Computed values

Hf-site Si in monoclinic hafnium dioxide (total spin moment of 1 μB in the +1 charge state and 0 μB in the 0 charge state) was studied in r²SCAN (remark: such energies were too low in their lab check), where its vertical emission energy for radiative capture of an electron by the defect in charge state +1 equals 3.20 eV.
Antisite Si on the N sublattice next to a N vacancy in β-silicon nitride (space group P6_3/m, no. 176) (N sites with 3 Si ligands, mean bond length 1.73 Å, and 3 Si ligands, mean bond length 1.74 Å, net spin moment 0 μB when the charge is +2 and 1 μB when it is +1, metastable geometry at charge +1) was studied in HSE (remark: such energies were too low in their lab check), where its vertical emission energy for radiative capture of an electron by the defect in charge state +2 equals 2.00 eV, its vertical photoionization energy for electron emission from charge state +1 equals 3.88 eV, its vertical PL energy, valence band hole captured by the defect at q = +1 equals 1.88 eV and its vertical hole photoionization energy of the defect in charge state +2 equals 3.77 eV.
Within HISS, Ga-site W in α-gallium(III) nitride (total spin moment of 1 μB in the +2 charge state and 2 μB in the +1 charge state) (remark: such values missed their lab check) is found to have a vertical emission energy for radiative capture of an electron by the defect in charge state +2 of 1.21 eV, a vertical photoionization energy for electron emission from charge state +1 of 2.64 eV, a vertical PL energy, valence band hole captured by the defect at q = +1 of 1.42 eV and a vertical hole photoionization energy of the defect in charge state +2 of 2.84 eV.